First-principles data

layer of Al2GaInP4 0.5 micrometers thick with 3 × 10¹⁶ dopants per cubic centimeter / DFT-PBEsol / energy above the parent binary compounds 14.7 meV per atom
Ga2AsP with a thickness of 1.5 µm and a doping concentration of 1 × 10¹⁵ cm⁻³ / DFT-PBEsol / energy above the parent binary compounds 8.4 meV per atom
4H-AlGaN2 (thickness 20 µm, doping 2e15 cm⁻³) / DFT-PBEsol / energy above the parent binary compounds 14.6 meV per atom
3C-C (thickness 20 µm, doping 5e15 cm⁻³) / DFT-PBEsol / energy above the parent binary compounds 0.0 meV per atom
layer of GaIn3P4 1 micrometers thick with 3 × 10¹⁶ dopants per cubic centimeter / DFT-PBEsol / energy above the parent binary compounds 16.0 meV per atom
2H-Al3GaN4 drift region with a thickness of 10 µm and a doping level of 8 × 10¹⁵ cm⁻³ / DFT-PBEsol / energy above the parent binary compounds 4.5 meV per atom
GaSb (strain: −1.7%) / DFT-PBEsol / energy above the parent binary compounds 0.0 meV per atom
InAs (strain: −2%) / DFT-PBEsol / energy above the parent binary compounds 0.0 meV per atom
AlInSb2 with a thickness of 0.95 µm and a doping concentration of 1 × 10¹⁵ cm⁻³ / DFT-PBEsol / energy above the parent binary compounds 6.7 meV per atom
AlIn3Sb4 at +1.15% strain / DFT-PBEsol / energy above the parent binary compounds 4.7 meV per atom
InSb (strain: +0.5%) / DFT-PBEsol / energy above the parent binary compounds 0.0 meV per atom
10-µm 4H-Ga3InN4 drift region doped at 1×10^16 cm^-3 / DFT-PBEsol / energy above the parent binary compounds 63.5 meV per atom
10 µm wurtzite AlGa3N4 layer with a doping concentration of 6×10¹⁶ cm⁻³ / DFT-PBEsol / energy above the parent binary compounds 4.1 meV per atom
20 µm of 2H-Si, doped to 4e15 cm⁻³ / DFT-PBEsol / energy above the parent binary compounds 5.8 meV per atom
Ga2AsSb (strain: −2%) / DFT-PBEsol / energy above the parent binary compounds 31.5 meV per atom
layer of In4AsP3 1.06 micrometers thick with 3 × 10¹⁶ dopants per cubic centimeter / DFT-PBEsol / energy above the parent binary compounds 4.5 meV per atom
2H-GaN drift region with a thickness of 10 µm and a doping level of 2 × 10¹⁵ cm⁻³ / DFT-PBEsol / energy above the parent binary compounds 0.0 meV per atom